First-principles data

r2SCAN run on a-InGaZnO₄ model prepared by cooling at 3 K/ps, O atom (bonded to 2 In and 1 Ga; 2.83 Å from the defect) at interstitial H (charge +1; as a hydroxyl; nearest metals Ga at 2.5 Å, Ga at 2.6 Å, In at 2.6 Å, In at 2.7 Å and In at 2.7 Å) (remark: not checked against measurements; a learned potential made the glass; without the cell's charged background, about 0.2 eV higher per unit of positive charge; with the core hole its sign may differ) finished: O 1s binding energy shift in the initial-state approximation, relative to the O mean in the pristine film = 0.09 eV, ΔE_B(O 1s, initial state) with respect to the same site in the defect-free cell = 0.03 eV
ωB97X-D3(BJ) run on gaseous Al(vinyl)2⁻, singlet, anion of: divinylaluminium finished: Hirshfeld atomic charge of Al = -0.14 e, Hirshfeld charge on each vinyl ligand = -0.43 e
PBE0-D3(BJ)//ωB97X-D3(BJ) run on gaseous Cu(PMe3), name: (trimethylphosphine)copper (remark: not checked against measurements) finished: vertical ionization energy = 5.21 eV, adiabatic IP = 5.11 eV, adiabatic electron affinity EA_ad (anion fragments into a weakly bound complex) = 0.52 eV, negative-ion vertical detachment energy (ion made up of loosely held fragments) = 1.30 eV
HSE06 run on N vacancy close to the Si₃N₄/GaN interface for the two polar orientations of GaN, 5.3 Å into the amorphous Si3N4 from interface 2, the N face, (000-1), of GaN against Si3N4, at a site bonded to 3 Si (remark: one site in one model; the glass itself may hold the carrier; this method missed its lab check) finished: ε_vert(0→-1) − E_VBM(GaN) = 3.51 eV, E_rel (q: 0 → -1, after the vertical transition) = 0.90 eV, ε_vert(-1→0) − E_VBM(GaN) = 1.81 eV, E_rel (q: -1 → 0, after the vertical transition) = 0.80 eV, mass-weighted displacement ΔQ between charge states 0 and -1 = 1.8 amu^½ Å